As measured, Bi2 O10 Se1 Te2 (C2/c) has a density of 6.807 g/cm³ (calculated from unit cell, X-ray). Calculations on Bi2 O10 Se1 Te2 (C2/c) with r²SCAN yield a theoretical density of 6.49 g/cm^3, an energy above the convex hull of competing phases of 21 meV/atom and a cohesive energy of 3.79 eV per atom.
Calculations on Sr2SnO4 (Pbam) with a learned potential, harmonic, on a structure that the potential relaxed and DFT didn't yield a lowest Γ-point optical phonon frequency from a machine-learned potential (negative if imaginary) of 95 1/cm, a maximum phonon frequency at Γ from a machine-learned interatomic potential (no NAC) of 622 1/cm, a lowest phonon frequency at cell-doubling wavevectors from a machine-learning potential (negative if imaginary) of 55 1/cm, a largest imaginary phonon frequency from a machine-learning potential (given as negative, 0 if none) of 0 1/cm, a highest phonon frequency from a machine-learned interatomic potential of 668 1/cm and a ⟨ω$_{ph}$⟩ (ML potential) of 304 1/cm.
With LDA, we obtain for As4 Sc5 Te1 (Immm) a rigidity modulus of 60 GPa and an E of 148 GPa.
Calculations on the (321) surface of Th2 Tl1 (I4/mcm) with PBEsol yield a specific surface energy of 1.25 J m⁻².
Calculations on Ge5 Sb1 Te7 (Cm) with r²SCAN+rVV10 yield a volume per atom of 28.1 Å3/atom.
Calculations on the (10$\bar{1}$1) surface of Al1 Ca1 Cu2 (R$\bar{3}$m) with r²SCAN yield a specific surface energy of 0.98 J m⁻².
Calculations on indium(II) sulfide (I4/mcm) with r²SCAN+rVV10 yield a net magnetization of 0.00 Bohr magnetons per atom.
Calculations on Ba1 Sb2 Se4 (P2$_1$/c) with HSE06 yield a calculated smallest direct band-gap energy E$_g$,dir of 1.93 eV and a calculated E$_{gap}$ with SO coupling of 1.66 eV.
Calculations on HfCuGe (I4/mmm) with PBEsol yield a net magnetization of 0.00 Bohr magnetons per atom.
With HSE06, we obtain for In2 O16 P4 Sr3 (P2$_1$/c) a calculated smallest direct band-gap energy E$_g$,dir of 5.89 eV, a calculated E$_{gap}$ with SO coupling of 5.89 eV, a theoretical density of 4.21 g/cm^3 and an energy above the convex hull of competing phases of -11 meV/atom.
Calculations on Ba1 Mg1 Te2 (Pnma) with r²SCAN+rVV10 yield a rigidity modulus of 19 GPa and an E of 47 GPa.
Calculations on Au2 Nb1 Ta2 (I4/mmm) with r²SCAN yield a theoretical density of 16.05 g/cm^3, an energy above the convex hull of competing phases of -1 meV/atom, a cohesive energy of 5.97 eV per atom and a DOS at E$_F$ of 0.63 per eV per atom.
With r²SCAN, we obtain for Au1 Mg2 (Pnma) a Wulff shape elongation of 1.07, a flatness of the equilibrium crystal shape of 1.062, a fractional area of the dominant set of symmetry-equivalent faces on the Wulff polyhedron of 26 %, an area-weighted mean surface energy from the Wulff construction of 0.94 J m⁻², a formation energy of a 5-nanometer particle of -0.382 eV per atom and an equilibrium crystal shape (ECS) sphericity Ψ of 0.96.
When CsSrI3 (Cmcm) is measured, the density is 4.25 g/cm³ (single crystal, Eu-doped). Calculations on CsSrI3 (Cmcm) with r²SCAN yield a theoretical density of 4.11 g/cm^3, an energy above the convex hull of competing phases of -11 meV/atom and a cohesive energy of 3.17 eV per atom.
Calculations on the (20$\bar{3}$) surface of Mg15 Pb1 S8 Te8 (C2) with r²SCAN yield a specific surface energy of 0.45 J m⁻².
With r²SCAN, we obtain for the (010) surface of Al2 Fe3 Si4 (Cmcm) (NM calculation) a work function of 3.90 eV.